First-principles data

compound, system, functional, remark, fragmentation energy at 0 K [eV]
the gas-phase dissociation ScMe2(OH)⁻ → ScMe2⁻ + OH, -, ωB97M-V//ωB97X-D3(BJ), not checked against measurements, 5.19
RuO₂I⁻(g) → RuOI(g) + O⁻(g), -, ωB97M-V//ωB97X-D3(BJ), "not checked against measurements; unsure, as CCSD(T) disagrees; a ground state's spin is unsure", 6.79
gas-phase dissociation GaBr3(NCMe)⁻ (in loosely held pieces) → GaBr3⁻ + MeCN, NCMe: acetonitrile, ωB97M-V//ωB97X-D3(BJ), not checked against measurements, 0.49
the gas-phase dissociation SiMe3(OCH2CF3)⁺ → SiMe3 + OCH2CF3⁺ (rearranged), -, ωB97M-V//ωB97X-D3(BJ), not checked against measurements, 3.59
gas-phase cleavage of Co(CO)(NO)(N₂)⁺ into Co(CO)(N₂) and NO with charge retention on NO, -, ωB97M-V//ωB97X-D3(BJ), not checked against measurements; the double hybrid and the other functionals disagree; spin-contaminated, 3.77
gas-phase dissociation V(OMe)3⁻ → V(OMe)2⁻ + OCH3, -, ωB97M-V//ωB97X-D3(BJ), not checked against measurements, 3.76
the gas-phase dissociation TaEtCl2⁻ → TaEtCl + Cl⁻, -, ωB97M-V//ωB97X-D3(BJ), not checked against measurements; a ground state's spin is unsure, 2.20
gas-phase dissociation Nb(NtBu)Cl3⁺ → NbCl3⁺ + NtBu, -, ωB97M-V//ωB97X-D3(BJ), not checked against measurements, 4.18